Formula & System & Functional & Remark & Result \\
\hline
amorphous Al2O3 with 7.2 OH/nm² & MoF6 adsorbed on a full inhibitor layer of (dimethylamino)trimethylsilane (bound by SiMe3(NMe2) + H* → SiC3H9* + C2H7N; 2.7 per nm²), less one molecule per cell,, surface cell area 1.11 nm² & transition-state theory on r2SCAN+rVV10 & not checked against measurements; one patch of a glass that a learned potential made; the slab has a lower form; with estimated vibrations & Arrhenius parameter Ea of molecular desorption at 400 °C 1.00 eV; log10 of the frequency factor for molecular desorption in s⁻¹ at 400 °C 17.8; log10 of the rate constant for non-dissociative desorption in s⁻¹ at 250 °C 8.2; log10 of the rate constant for non-dissociative desorption in s⁻¹ at 400 °C 10.3; log10 of the rate constant for non-dissociative desorption in s⁻¹ at 550 °C 11.7 \\
clean W(110) surface & methoxo(methyl)bis(methylcyclopentadienyl)hafnium adsorbed on a full inhibitor layer of aniline (bound by aniline → C6H6N* + ½ H2; 2.0 per nm²), less one molecule per cell,, surface cell area 1.48 nm² & transition-state theory on r2SCAN+rVV10 & not checked against measurements; with estimated vibrations & Arrhenius parameter Ea of molecular desorption at 250 °C 2.10 eV; log10 of the frequency factor for molecular desorption in s⁻¹ at 250 °C 22.1; log10 of the rate constant for non-dissociative desorption in s⁻¹ at 150 °C -2.9; log10 of the rate constant for non-dissociative desorption in s⁻¹ at 250 °C 1.9; log10 of the rate constant for non-dissociative desorption in s⁻¹ at 350 °C 5.1 \\